Computed values

When the elementary step Pt(CH3)2(CO)2* → Pt(CH3)2(CO)* + CO* on Si-terminated PtSi(011) (b < a < c setting) is calculated with harmonic transition-state theory on RPBE//rev-vdW-DF2 (remark: it probably has a faster way to split), the log10 of the forward rate coefficient in s⁻¹ at 200 °C is 6.5, the log10 of the forward rate coefficient in s⁻¹ at 300 °C is 7.6, the log10 of the forward rate coefficient in s⁻¹ at 400 °C is 8.4, the log10 of the reverse reaction rate per site in s⁻¹ at unit coverages and 300 °C is 6.0 and the reactive sticking coefficient at 300 °C (log10) is -8.8. When the recoil ejection of Si(OH) from the surface of β-Si3N4(0001) with 6.0 OH and 6.0 NH per nm² (kick along the outward normal to the group Si(OH) as a whole, which has 3 Si-N bonds to the surface and whose Si lies 1.31 Å below the highest atom, 1.50 nm² cell at 0 K, one trajectory after a recoil of 22.09 eV) is calculated with r²SCAN molecular dynamics, the net potential-energy increase ΔEp after 59.42 fs is 14.97 eV, the net potential-energy increase ΔEp after 72.65 fs is 15.28 eV and the net potential-energy increase ΔEp after 87.98 fs is 15.19 eV. We ran r²SCAN + Boltzmann transport with a constant mean free path on Mo2RuB2 (Pnnm) (r2SCAN structure, axes c < a < b) (remark: this method missed its lab check; the mean Hall coefficient's sign depends on the scattering that is assumed; the bands' parts of the mean Hall coefficient nearly cancel, so unequal scattering could change even its sign; so anisotropic that a polycrystal's value can lie far from the mean) and found that its ordinary Hall coefficient R0 at 295 K in a weak field parallel to a (negative for electron-like carriers) is -1.68 ×10⁻¹⁰ m³/C, its low-field Hall coefficient R0 for H ∥ b at T = 295 K is 1.64 ×10⁻¹⁰ m³/C, its ordinary weak-field Hall coefficient at 295 K with the field along the c axis (negative for electron-like carriers) is 0.759 ×10⁻¹⁰ m³/C and its directional mean of the ordinary Hall coefficient for ωcτ ≪ 1 at 295 K (RH < 0 for electrons) is 0.239 ×10⁻¹⁰ m³/C. When antimony substituted for silicon at the coherent interface between C54-phase TiSi2(001) and oxygen-terminated alpha-quartz SiO2(0001) (most stable site, one solute atom per 0.59 nm², matched at 1:1 surface cells, rotated by 0.1°, SiO2 strained by -2.9% and -3.4%, with a the shortest axis and c the longest) is calculated with DFT (r2SCAN) (remark: an idealized interface, with no sites tried inside the SiO2), the shortest Sb-Si distance from the solute is 2.77 Å, the shortest Sb-Ti distance from the solute is 2.83 Å, the shortest Sb-O distance from the solute is 3.26 Å, the atoms-in-molecules (AIM) charge of the Sb solute atom is -0.47 e and the Voronoi volume of the Sb solute is 20.5 Å3. When methoxo(methyl)bis(methylcyclopentadienyl)hafnium adsorbed on a full inhibitor layer of trimethoxy(propyl)silane (bound by Si(nPr)(OMe)3 + H* → SiC5H13O2* + CH4O; 2.8 per nm²), less one molecule per cell, on amorphous SiO2 with 4.1 OH per nm² (1.45 nm² cell) is calculated with ωB97M-V//r²SCAN+rVV10 (remark: not checked against measurements; one patch of a glass that a learned potential made; the slab has a lower form), the non-dissociative adsorption energy (negative if bound) is -1.03 eV. We ran r²SCAN+rVV10 on sulfur adatom on a clean molybdenum (110) surface (coverage of 0.89 × 10¹⁴ cm⁻²) and found that its shortest S_ads–Mo_surf bond distance is 2.38 Å. We ran DD-r²SCAN on copper replacing hafnium in monoclinic hafnium oxide (net spin moment: 1 μB for charge 0, 2 μB for charge -1, metastable defect configuration for charge -1) (remark: the same atoms are lower as another defect; the host also self-traps holes; such values missed their lab check) and found that its Eem for hole capture at q = -1 (vertical, if radiative) is 0.38 eV and its optical ionization energy (vertical) for hole detrapping from charge 0 is 2.72 eV. We ran rev-vdW-DF2 on an ordered monolayer of the amine C12H27N (R-NH2 → RNH2*, R = dodecyl) on clean Ru(0001) (surface density 4.54 molecules per nm², 2 in each cell) (remark: not checked against measurements) and found that its average reaction energy per adsorbate (uncoated surface and gas as reference, negative = favourable) is -1.98 eV, its area-normalized reaction energy with respect to the uncoated substrate and the vapor (negative values favorable) is -9.0 eV/nm² and its Φ_bare is 5.34 eV. When the ligand transfer F* + Hhfac → hfac* + HF, which hands hfac to a top Al atom (originally bonded to 2 O and 2 F) on fluorinated α-Al2O3(0001), with 10.2 F per nm² (1.37 nm² cell) is calculated with transition-state theory on ωB97M-V//r²SCAN+rVV10 (remark: r2SCAN+rVV10 missed its lab check on barriers; the starting site has a lower form), the log10 of the rate per vacant site in s⁻¹ for barrier crossing from the gas phase, 1 Torr and 250 °C is 4.3, the log10 of the rate per vacant site in s⁻¹ for barrier crossing from the gas phase, 1 Torr and 350 °C is 3.4, the log10 of the rate constant (s⁻¹) from the adsorbed state at 150 °C is 5.5, the log10 of the rate constant (s⁻¹) from the adsorbed state at 250 °C is 6.8 and the log10 of the rate constant (s⁻¹) from the adsorbed state at 350 °C is 7.8. We ran DFT (r2SCAN) on a Zn atom (bonded to 4 O; 3.69 Å from the defect) at interstitial H (charge -1; as H on metal; nearest metals In at 1.9 Å, In at 2.0 Å, Zn at 3.1 Å, Zn at 3.3 Å and Zn at 3.5 Å) in amorphous 2:1:2 indium-gallium-zinc oxide (remark: not checked against measurements; a learned potential made the glass; usually not the lowest form at this charge; includes a lasting rearrangement of the glass; without the cell's charged background, about 0.2 eV higher per unit of positive charge; with the core hole its sign may differ) and found that its initial-state Zn 1s core-level shift (CLS) from the mean Zn binding energy in the defect-free film is 0.61 eV and its initial-state zinc 1s core-electron binding energy minus that of the same atom without the defect is 0.13 eV. We ran LAK + Boltzmann transport with a constant relaxation time on AlNi8Lu3 (P63/mmc, #194) (crystal structure from r2SCAN) (remark: the same calculation in r2SCAN missed its lab check on Hall coefficients for a constant mean free path) and found that its ordinary Hall coefficient R0 at 295 K in a weak field parallel to a (negative for electron-like carriers) is -4.42 ×10⁻¹⁰ m³/C, its ordinary weak-field Hall coefficient at 295 K with the field along the c axis (negative for electron-like carriers) is 14.5 ×10⁻¹⁰ m³/C and its directional mean of the ordinary Hall coefficient for ωcτ ≪ 1 at 295 K (RH < 0 for electrons) is 1.89 ×10⁻¹⁰ m³/C. We ran DFT (r2SCAN) on one excess Bi atom in methyl-terminated silicate glass (SiCOH) having 2 methyl groups per 3 Si atoms (q = +2, ensemble mean over amorphous models, lowest-energy site in each) (remark: this method missed its lab check; the glass is a bond-switching model) and found that its minimum interatomic distance to Bi is 2.38 Å. When a C atom (bonded to 3 H and N; C-N 1.45 Å; one of 2 alike) of intact adsorbed Ti(NMe2)4 on clean NiAl(110) surface (coverage 1.08 × 10¹⁴ cm⁻²) is calculated with PBEsol ΔSCF on r²SCAN+rVV10 geometries (remark: its lab check passed, but had no case like this; the hole is probably overscreened in this small cell; a charge-transfer final state, so the main line may lie higher), the C 1s binding energy (referenced to the Fermi level, calibrated to one measured line) is 286.38 eV. We ran HSE06 ΔSCF on an In atom (bonded to 6 O at 2.06 to 2.33 Å; 3.5 Å from the defect's centre; 4.3 Å into the amorphous InGaZnO4 from the interface) at a Ga vacancy with added 2 H (charge +1; 2.0 Å into the amorphous InGaZnO4 from the interface) in a stack of amorphous Al2O3 on amorphous InGaZnO4 (remark: atoms' shifts narrowly missed their lab check; one small model of the interface; includes a wider rearrangement of the stack; a lower structure may be missing) and found that its ΔEB(In 3d) relative to the same atom in the defect-free system is -0.29 eV. We ran transition-state theory on optB88-vdW//r²SCAN+rVV10 on the reaction Hf(NMe2)4 → Hf(NMe2)3* + NMe2* (Hf(NMe2)4 = tetrakis(dimethylamido)hafnium) at a full inhibitor layer of 1-hexyne (bound by BuCCH → C6H9* + ½ H2; 6.1 per nm²), less one molecule per cell, on bare Cu(111) (1.48 nm² cell, gas at 10 Pa) (remark: not checked against measurements; a surface atom is drawn up, over an unknown barrier; from a constrained structure, not a true saddle; its electronic state is in doubt; the inhibitors move aside, over an unknown barrier; with estimated vibrations) and found that its log10 of the first-order rate constant for reaction of the adsorbed species, in s⁻¹, at 250 °C is -30.9. When an In atom (with a share of the trapped electrons; neighbours O at 2.08, 2.22 and 2.28 Å; nearest metal Zn at 2.75 Å; 3.24 Å from the defect) at interstitial H (charge -1; as a hydroxyl; nearest metals Zn at 2.5 Å, Zn at 2.6 Å, Ga at 2.7 Å, Zn at 2.8 Å and Ga at 3.2 Å) in amorphous phase of InGaZnO4 (3 K/ps quench) is calculated with DFT (r2SCAN) (remark: such values missed their lab check, which had only other elements; a learned potential made the glass; metals trap two of the electrons, and in HSE06 such forms are almost never as stable as charge +1; includes a lasting rearrangement of the glass), the C_Q (e²qQ/h) of ¹¹⁵In is -440 MHz and the asymmetry parameter η of the electric field gradient tensor is 0.70. When the reaction Hf(NEtMe)4 → C12H31HfN4* + H* (by C-H scission; Hf(NEtMe)4 = tetrakis(ethylmethylamido)hafnium) at a full inhibitor layer of aniline (bound by aniline → C6H6N* + ½ H2; 2.0 per nm²), less one molecule per cell, on clean W(110) (lateral cell area: 1.48 nm²) is calculated with r²SCAN+rVV10 (remark: not checked against measurements; an unconfirmed saddle), the apparent activation energy relative to the separated reactants is -1.78 eV, the Ea from the adsorbed state is 0.31 eV and the ΔETS, inhibited minus uninhibited surface, each at its best site is 1.63 eV. When the gas-phase ion-pair dissociation e⁻ + SnF2Cl2 → SnFCl2⁺ + F⁻ + e⁻ is calculated with ωB97M-V//ωB97X-D3(BJ) (remark: not checked against measurements), the thermochemical reaction threshold ΔE(0 K) is 10.30 eV. When one N2 molecule on a substrate-free single-layer h-BN nanosheet with a triangular N-centered tetravacancy lined by 6 O atoms in place of the original rim atoms is calculated with transition-state theory on RPBE-D3(0) on r²SCAN+rVV10 geometries (remark: not checked against measurements; rough, by a factor of ten or more; no tunnelling), the log10 k (through-sheet barrier-crossing rate k in s⁻¹ per opening, from gas at 1 bar, 25 °C) is -13.9 and the log10 k (through-sheet barrier-crossing rate k in s⁻¹ per opening, from gas at 1 bar, 400 °C) is -3.4. When a substitutional rhodium atom in diamond cubic silicon is calculated with G0W0 from r²SCAN + r²SCAN relaxation energies (remark: less sure for a partly filled d or f shell; not converged with the cell's size; not checked against measurements), the donor level (+/0) above Ev is 0.64 eV. Experimentally, Si (Fd-3m) has a defect level below the conduction band of 0.58 eV (for Rh, donor, substitutional, DLTS). We ran RPBE on r²SCAN geometries on Au-site Ta at the (111) ISF in gold (Fm-3m, #225) (remark: not checked against measurements) and found that its E_seg at the site nearest the fault plane, negative for binding is 0.070 eV and its segregation energy at the lowest-energy site near the fault (negative = bound) is 0.011 eV. We ran hybrid DFT (HSE06) on chlorine incorporated in place of oxygen in an amorphous Ga-Zn-O network (Ga-to-Zn ratio of 2 to 1) (relative to half a molecule each of Cl2 and O2, electron chemical potential at the CBM, O site originally bonded to Ga at 1.84, 1.86 and 1.87 Å) (remark: a learned potential made the glass; not checked against measurements; one site in one model; the ion has left its site, so it's more like an interstitial near a neutral vacancy) and found that its formation energy of the defect in the -1 charge state is 2.55 eV. When an O atom (bonded to 1 In, 1 Ga and 1 Zn; 1.65 Å from the defect) at interstitial H (charge +1; as a hydroxyl; nearest metals Ga at 2.4 Å, In at 2.7 Å, In at 2.7 Å, Ga at 3.0 Å and Zn at 3.3 Å) in amorphous In-Ga-Zn oxide (In:Ga:Zn = 1:3:2) is calculated with DFT (r2SCAN) (remark: not checked against measurements; a learned potential made the glass; without the cell's charged background, about 0.2 eV higher per unit of positive charge; with the core hole its sign may differ), the initial-state O 1s core-level shift (CLS) from the mean O binding energy in the defect-free film is -0.05 eV and the initial-state oxygen 1s core-electron binding energy minus that of the same atom without the defect is 0.61 eV. When a neutral Mg atom interacting with a neutral Tl atom in vacuum (lowest-energy state found, classical scattering from the repulsive branch, as a function of c.m. collision energy) is calculated with scalar-relativistic Hartree-Fock (remark: not checked against measurements), the momentum transfer cross-section σmt at a collision energy of 100 eV is 4.09 Å², the momentum transfer cross-section σmt at a collision energy of 300 eV is 2.49 Å², the momentum transfer cross-section σmt at a collision energy of 1000 eV is 1.27 Å² and the momentum transfer cross-section σmt at a collision energy of 3000 eV is 0.631 Å². When monoclinic (P21/c) Hf0.5Zr0.5O2 with Mg on 3.12% of the cation sites and compensating vacancies on 1.56% of the O sites (clamped to the polar phase's (111) plane at +2% biaxial strain, in its own lowest orientation, one quasi-random Zr16Hf15MgO63 cell) is calculated with DFT (LDA) (remark: not checked against measurements), the mean strain-clamped static permittivity, electronic plus ionic is 19.3, the clamped static out-of-plane κ for a long axis about 55° and a 2-fold axis about 55° to the film normal, the normal lying in the obtuse angle is 20.2, the average high-frequency dielectric constant ε∞ is 5.23, the lowest eigenvalue of the clamped static dielectric tensor is 16.5, the intermediate principal clamped static permittivity ε^S is 20.3 and the largest principal static εr at constant strain is 21.2. We ran r²SCAN-D4//ωB97X-D3(BJ) on the gas-phase dissociative ionization e⁻ + Nb(NtBu)(OH)2 → Nb(NtBu)(OH)⁺ + OH + 2 e⁻ (remark: not checked against measurements) and found that its thermochemical reaction threshold ΔE(0 K) is 11.50 eV. We ran r²SCAN+rVV10 on iPrOH adsorbed on bare β-Mo2N(001) (coverage 0.69 per nm², intact) (remark: the surface is metastable, as it has a lower form) and found that its Q_Bader(adsorbate), net is -0.03 e and its adsorption-induced work function change is -0.69 eV. When a neutral Br atom interacting with a neutral Sn atom in vacuum (most stable electronic state found, E = 0 for the dissociated atoms) is calculated with scalar-relativistic r²SCAN (remark: not checked against measurements), the V(r = 0.3 Å) is 10416.3 eV, the V(r = 0.35 Å) is 7075.8 eV, the V(r = 0.4 Å) is 4997.5 eV, the V(r = 0.45 Å) is 3517.2 eV, the V(r = 0.5 Å) is 2545.0 eV and the V(r = 0.6 Å) is 1443.3 eV. We ran CCSD(T)//ωB97X-D3(BJ) on gaseous GeOBr2 (name: dibromooxogermanium) (remark: not checked against measurements) and found that its adiabatic IP is 10.18 eV, its VEA is 1.23 eV, its adiabatic electron affinity Eea is 2.55 eV and its vertical detachment energy of the anion is 3.55 eV. When a neutral Ti atom interacting with a neutral Sr atom in vacuum (lowest electronic state found, unrestricted calculation) is calculated with scalar-relativistic r²SCAN, the number of excess majority-spin electrons at a distance of 0.6 Å is 2, the number of excess majority-spin electrons at a distance of 0.7 Å is 0.00, the number of excess majority-spin electrons at a distance of 0.8 Å is 0.00, the number of excess majority-spin electrons at a distance of 0.9 Å is 2, the number of excess majority-spin electrons at a distance of 1 Å is 4 and the number of excess majority-spin electrons at a distance of 1.1 Å is 4. When a CsCl-type RuAl bicrystal with S-for-Al substitution at its Σ5 (310)[001] symmetric tilt boundary (areal solute density 1.18 atoms/nm²) is calculated with PBEsol + Landauer transport (remark: the same calculation in r2SCAN missed its lab check on pure metals' clean boundaries; may not be converged), the change in specific resistance relative to the clean grain boundary is 0.010 fΩ m², the resistance-area product is 2.25 fΩ m², the mean electron reflectance is 74.7 % and the ballistic Landauer conductance per unit area is 0.3319 ×10¹⁵ S/m². When the gas-phase dissociation Mo(NtBu)Cl → Mo(NtBu) + Cl is calculated with PBE0-D3(BJ)//ωB97X-D3(BJ) (remark: not checked against measurements; a ground state's spin is unsure), the BDE(0 K) is 5.27 eV.